Crystal  Space group  System  Functional  Remark  Result
full-Heusler VRu2Ga  -  (110)-oriented surface, 4.2 Å film  PBEsol  -  DOS within ~0.2 eV of E_F 0.903 states/eV per atom
Ag1 Al5  P-3m1, trigonal  (10-10)-oriented surface, 7.4 Å film  HSE06  doubtful  DOS within ~0.2 eV of E_F 0.297 states/eV per atom
Mo5 Nb4 Ti1  P4/mmm, tetragonal  (110)-oriented surface, 9.0 Å film  HSEsol  -  DOS within ~0.2 eV of E_F 0.772 states/eV per atom
B1 Co2 Ge1 Y1  -  (100) thin film, about 7 Å thick (on the ordered crystal's own axes), with Pt for the outermost Co  HSE12  -  DOS within ~0.2 eV of E_F 0.217 states/eV per atom
MgAu2AgAl2  P-3m1  (10-10) surface, 11.6 Å film  N12  doubtful  DOS within ~0.2 eV of E_F 0.302 states/eV per atom
HfRu2Ge  Fm-3m  (110) surface, 8.8 Å film  HSE06  -  DOS within ~0.2 eV of E_F 0.291 states/eV per atom
Ni1 O2 Pt1  -  (11-20) thin film, about 7 Å thick (on the ordered crystal's own axes)  r2SCAN  not the ground state  DOS within ~0.2 eV of E_F 0.355 states/eV per atom; highest spin moment of any atom 1.361 Bohr magnetons
La1 N1 Ni2 Sb1  Cmcm, orthorhombic  (100)-oriented surface, 5.6 Å film  r²SCAN+rVV10  -  DOS within ~0.2 eV of E_F 0.758 states/eV per atom
Cu1 Fe2 Ni3  P4/mmm, tetragonal  (110)-oriented surface, 5.3 Å film  HSE06  -  DOS within ~0.2 eV of E_F 0.251 states/eV per atom; highest spin moment of any atom 3.370 Bohr magnetons
Ir2 Rh1  I4/mmm, tetragonal  -  MS0  -  DOS within ~0.2 eV of E_F 0.938 states/eV per atom; average v_F 6.321 10⁵ m/s
Sc2IrCoGa4  Amm2  (010) surface, 4.1 Å film  PBEsol  -  DOS within ~0.2 eV of E_F 0.904 states/eV per atom
Sb1 Sc2 Se1  Pmmn, orthorhombic  (001)-oriented surface, 6.9 Å film  r2SCAN  -  DOS within ~0.2 eV of E_F 0.509 states/eV per atom
Ge2 La2 Sc1  -  (100) thin film, about 8 Å thick (on the ordered crystal's own axes)  optB88-vdW  -  DOS within ~0.2 eV of E_F 1.202 states/eV per atom
PdNiIn2  Fm-3m  (110) surface, 4.5 Å film  PBEsol  -  DOS within ~0.2 eV of E_F 0.755 states/eV per atom
LaPt  -  (110) film, about 13 Å thick, with Sc for the outermost La  HSE06  -  DOS within ~0.2 eV of E_F 0.466 states/eV per atom
Ag4Al5  P-1  (100) surface, 8.1 Å film  HSE12  doubtful  DOS within ~0.2 eV of E_F 0.301 states/eV per atom
B1 Ir1  -  (100) thin film, about 8 Å thick, with Co for the outermost Ir  HSE06  -  DOS within ~0.2 eV of E_F 0.315 states/eV per atom; spin polarisation of the electronic states near the Fermi level -9.73 %; highest spin moment of any atom 1.540 Bohr magnetons
C2 Ge3  Imm2, orthorhombic  (110)-oriented surface, 4.9 Å film  r²SCAN+SOC  -  DOS within ~0.2 eV of E_F 0.237 states/eV per atom
Ag1 In5 Ni2 Pd2  P3m1, trigonal  -  r²SCAN+rVV10  -  DOS within ~0.2 eV of E_F 0.402 states/eV per atom
Co2Pd  P-62m  (10-10) surface, 15.5 Å film  optPBE-vdW  -  DOS within ~0.2 eV of E_F 1.047 states/eV per atom; spin polarisation of the electronic states near the Fermi level -72.13 %; highest spin moment of any atom 1.931 Bohr magnetons
Ru3 Si2 W1  P4/mmm, tetragonal  -  rev-vdW-DF2  -  DOS within ~0.2 eV of E_F 0.370 states/eV per atom
Fe1 Ga3 Sc4  P4/mmm, tetragonal  -  PBEsol  -  DOS within ~0.2 eV of E_F 0.381 states/eV per atom; modulus of rigidity (Hill average) 53.61 GPa; VRH-averaged elastic modulus E 135.5 GPa; stiffness matrix element C11 155.2 GPa; stiffness matrix element C12 60.54 GPa; stiffness matrix element C13 77.28 GPa
Ge1 Mn2 Ta1  Fm-3m, cubic  (110)-oriented surface, 10.4 Å film  r²SCAN+rVV10  -  DOS within ~0.2 eV of E_F 0.496 states/eV per atom; spin polarisation of the electronic states near the Fermi level -7.97 %; highest spin moment of any atom 3.635 Bohr magnetons
Ag1 Al6 Cu2 Ni1  P3m1, trigonal  (11-20)-oriented surface, 6.2 Å film  r2SCAN  doubtful  DOS within ~0.2 eV of E_F 0.352 states/eV per atom
Cd1 La1 Pd1  P-62m, hexagonal  -  r2SCAN  -  DOS within ~0.2 eV of E_F 0.670 states/eV per atom
Al1 In1 S2  C2/m, monoclinic  -  r2SCAN  -  DOS within ~0.2 eV of E_F 0.039 states/eV per atom
Fe1 Mn1 Ti2  P4/mmm, tetragonal  -  PBEsol  -  DOS within ~0.2 eV of E_F 0.662 states/eV per atom; average v_F 3.808 10⁵ m/s; spin polarisation of the electronic states near the Fermi level -31.25 %; modulus of rigidity (Hill average) 87.99 GPa; VRH-averaged elastic modulus E 230.1 GPa; stiffness matrix element C11 371.1 GPa
CaNbB4  P6/mmm  (11-20) surface, 7.7 Å film  PBEsol  -  DOS within ~0.2 eV of E_F 0.411 states/eV per atom
Cl1 H1 Sc1  R-3m, rhombohedral  two-dimensional (2D) nanosheet, 1 layer  HSE06+D3(BJ)  -  DOS within ~0.2 eV of E_F 0.157 states/eV per atom
Ba1 P2 Zr1  R-3m, rhombohedral  -  HSE06  -  DOS within ~0.2 eV of E_F 0.090 states/eV per atom
Au1 Co2 Sn4  R-3m, rhombohedral  (0001)-oriented surface, 9.0 Å film  SCAN+rVV10  -  DOS within ~0.2 eV of E_F 0.486 states/eV per atom
Ni1 V1  P4/nmm, tetragonal  -  r²SCAN+rVV10  -  DOS within ~0.2 eV of E_F 0.756 states/eV per atom; average v_F 3.102 10⁵ m/s